First-principles data

Task: estimate the r2SCAN+rVV10 with HSE06 band edges result for Fm-3m ZrB12(111) on P6322 BaAl2O4(0001) (remark: this method failed a lab check: a barrier's change between two metals on one substrate).
Answer: electron barrier 0.49 eV and hole barrier 5.14 eV

Q: What does r2SCAN+rVV10 with HSE06 band edges give for the Ti(101̄0)–ML GaSe interface (remark: the sheet didn't stay whole; this method failed a lab check: a barrier's change between two contacts, against spectra)?
A: The electron barrier is 1.932 eV and the hole barrier is 1.056 eV.

Task: estimate the r2SCAN+rVV10 with HSE06 band edges result for P6/mmm ZrB2(0001) on P21/m V2O5(001) (remark: this method failed a lab check: a barrier's change between two metals on one substrate).
Answer: electron barrier 0.23 eV and hole barrier 2.60 eV

Q: What does r2SCAN with hybrid band edges give for an a-HfSiO₄/InAs gate stack (remark: a learned potential made the glass; this method failed its lab check)?
A: The electron barrier is 4.222 eV and the hole barrier is 3.103 eV.

Task: estimate the r2SCAN with HSE06 band edges result for the VNi₂/CdS(101̄0) metal-semiconductor junction (remark: this method failed its lab check).
Answer: electron barrier 0.09 eV and hole barrier 2.08 eV

Task: estimate the r2SCAN with HSE06 band edges result for the LaS/c-BN(001) metal-semiconductor junction (remark: this method failed its lab check).
Answer: electron barrier 2.77 eV and hole barrier 3.01 eV

Q: What does r2SCAN with HSE06 band edges give for the TiNi/diamond(100) metal-semiconductor junction (remark: this method failed its lab check)?
A: The electron barrier is 3.92 eV and the hole barrier is 1.38 eV.

Task: estimate the r2SCAN with HSE06 band edges result for the PdH/O-terminated diamond(110) metal-semiconductor junction (remark: this method failed its lab check).
Answer: electron barrier 4.25 eV and hole barrier 1.05 eV

Q: What does r2SCAN+rVV10 with HSE06 band edges give for the TiAl(101)–rutile-structured GeO₂(110) interface?
A: The electron barrier is 0.47 eV.

Q: What does r2SCAN with HSE06 band edges give for the Ti₃Ga/Si(110) metal-semiconductor junction (remark: this method failed its lab check)?
A: The electron barrier is 0.26 eV and the hole barrier is 0.85 eV.

Task: estimate the r2SCAN+rVV10 with HSE06 band edges result for the Ru(0001)–baddeleyite-structured HfO₂(111) interface.
Answer: electron barrier 2.09 eV

Q: What does r2SCAN+rVV10 with HSE06 band edges give for a RuAl(110) [Pm3̄m] contact to Ba₂TiO₄(101̄) [P2₁/c] (remark: this method failed a lab check: a barrier's change between two metals on one substrate)?
A: The electron barrier is 2.31 eV and the hole barrier is 3.45 eV.